Simulation summary

hexagonal lanthanum oxide, point defect C_O, charge -1, spin 1/2, on the O site with 6 La at a mean 2.73 Å, about D3d symmetry, nucleus: La with 6 O at 2.39 to 2.78 Å and 1 C at 2.73 Å, 2.73 Å from the atom with the most spin, mean of 6 alike
functional: PBEsol on HSE06 geometries
remark: the isotropic part lacks core polarization
A_iso(¹³⁹La): 37.0 MHz
anisotropic ¹³⁹La hyperfine coupling constant b (A∥ = a + 2b): 15.6 MHz

monoclinic HfO2 (space group P21/c), La on Hf's site next to a vacancy of O, charge 0, spin 1/2, on the O site with 3 Hf at a mean 2.08 Å, about C1 symmetry, nucleus: La with 7 O at 2.23 to 3.13 Å, part of the defect, 3.74 Å from the atom with the most spin
functional: DD-PBE0 on HSE06 geometries
remark: hardly checked against measurements for such a metal; the isotropic part lacks core polarization
A_iso(¹³⁹La): 391 MHz
anisotropic ¹³⁹La hyperfine coupling constant b (A∥ = a + 2b): 44.0 MHz